DFT results

Q: What does r²SCAN+rVV10 give for the reaction Si-O + H2O → Si-OH + H-O of one molecule with one Si-O bond in CaMgSi2O6 glass (attack at Si with 4 O nearest neighbors, breaking a typical 1.68 Å bond to O, which has 2 Si and 1 Ca neighbors and bond angles of 89° and 124° with that bond) (remark: barely checked against measurements; a learned potential made the glass; other bonds change too; probably about 0.2 eV too low, to judge by coupled cluster on molecules; the search is unsure in glasses with a metal; includes the molecule's move from another atom, where it may react more easily)?
A: The activation energy relative to the molecule's lowest-energy state next to the bond is 0.98 eV.

Q: What does scalar-relativistic r²SCAN give for an isolated S⁰–Zn⁰ atom pair (lowest-energy state found, ratio of the interatomic potential to the unscreened nuclear repulsion) (remark: not checked against measurements)?
A: The Coulomb screening function at an internuclear distance of 0.2 Å is 0.263, the Coulomb screening function at an internuclear distance of 0.25 Å is 0.205, the Coulomb screening function at an internuclear distance of 0.3 Å is 0.160, the Coulomb screening function at an internuclear distance of 0.35 Å is 0.125, the Coulomb screening function at an internuclear distance of 0.4 Å is 0.0997 and the Coulomb screening function at an internuclear distance of 0.45 Å is 0.0814.

Task: estimate the r²SCAN+rVV10 result for Gd- and F-doped o-ZrO2 (Pca2₁), Gd on 6.25% of cation sites and F on 3.12% of anion sites (zero stress, one Zr30Gd2O62F2 special quasirandom structure (SQS)).
Answer: effective CN of Gd 6.9, average bond length of Gd 2.289 Å, effective CN of Zr 6.7, average bond length of Zr 2.147 Å, effective CN of O 3.4 and average bond length of O 2.150 Å

Task: estimate the r2SCAN result for wurtzite AlN with B on 8.33% of the cation sites, with the dopants confined to every second basal plane (stress-free, Al44B4N48 cell, single domain) (remark: the same calculation in r2SCAN+rVV10 missed its lab check).
Answer: 33 component of the piezoelectric strain tensor d 4.6 pm/V, 31 component of the piezoelectric strain tensor d -1.8 pm/V, 15 component of the piezoelectric strain tensor d -1.3 pm/V and d33,f piezo coefficient of a clamped thin film (c-axis direction) 3.55 pm/V

Task: estimate the HSE06 result for interstitial C in zinc-blende GaAs (F-43m) (charge 0, spin 1, about Cs symmetry, nucleus: As with 4 Ga at 2.42 to 2.46 Å, 4.92 Å from the atom with the most spin, mean of 2 alike) (remark: the isotropic part lacks core polarization; in a test radical the isotropic part was over 25% off the all-electron value).
Answer: ⁷⁵As A-tensor principal value closest to zero 26.7 MHz, principal HFCC A(⁷⁵As), intermediate in magnitude 27.8 MHz and arsenic-75 hyperfine tensor eigenvalue with the largest absolute value 42.8 MHz

Q: What does scalar-relativistic MP2 give for an isolated Cr⁰–Mo⁰ atom pair (lowest-energy state found, with respect to the isolated atoms) (remark: not checked against measurements)?
A: The interatomic potential at 0.8 Å is 287.9 eV, the interatomic potential at 0.9 Å is 161.2 eV, the interatomic potential at 1 Å is 90.56 eV, the interatomic potential at 1.1 Å is 49.07 eV and the interatomic potential at 2 Å is -0.089 eV.

Q: What does RPBE//r²SCAN+rVV10 give for the reaction Hf* + F* + SiCl4(g) → HfCl* + SiFCl3(g) at a top Hf atom (originally bonded to 6 F) on amorphous HfOF2 (1.39 nm² cell) (remark: not checked against measurements; one site of one small amorphous model)?
A: The ΔE_uptake of the ligand is -0.16 eV.

Task: estimate the TASK result for rock salt niobium(IV) carbide (Fm-3m, cubic) (remark: not checked against measurements).
Answer: product of bulk resistivity and electron mean free path, ρ₀λ, for constant mean free path 7.16 ×10⁻¹⁶ Ω m²